Within r2SCAN+rVV10, lone chromium adatom on suspended monolayer 1H-MoS₂ with one oxygen dopant replacing an S atom of the upper face (at the preferred binding site) is found to have a closest Cr–Mo distance of 2.66 Å.